Formula & Case & Method & Remark & BE(F 1s) relative to E$_{vac}$ of the surface prior to adsorption (single-line experimental calibration) [eV] \\
\hline
hydroxylated (-111) surface of monoclinic HfO$_{2}$ (2.3 terminal OH/nm², 2.3 bridging OH/nm², 2.3 H$_{2}$O/nm²) & F atom (bonded to Hf of the surface; accepting an H bond from O) of reacted XeF2 (split into Xe (with no bond to the surface) and 2 × F (on Hf)), coverage 0.76 per nm² & HSE06 ΔSCF on r2SCAN+rVV10 geometries & its lab check passed, but had no case like this; other products may be lower & 688.37 \\
bare AlN(10-10) surface & F atom (bonded to Al of the surface; the lower in binding energy of 2 such; one of 2 alike) of reacted hexafluorobutadiene (split into 3 × F (on Al) and C4F3 (on Al and N)), coverage 1.08 per nm² & HSE06 ΔSCF on r2SCAN+rVV10 geometries & its lab check passed, but had no case like this; other products may be lower & 688.69 \\